Computed values

Formula & Space group & System & Theory & Remark & Vertical emission energy if radiative (electron capture at charge +1) [eV] & Vertical photoionization energy (electron release from charge 0) [eV] & Vertical emission energy if radiative (hole capture at charge 0) [eV] & Vertical photoionization energy (hole release from charge +1) [eV] \\
\hline
3C-SiC & F$\bar{4}$3m & Mg$_{\mathrm{Si}}$ defect, spin-polarized, total moment 3 μB at charge state +1 and 2 μB at charge state 0 & DD-r²SCAN & such values missed their lab check & 1.62 & 2.33 & 0.27 & 0.98 \\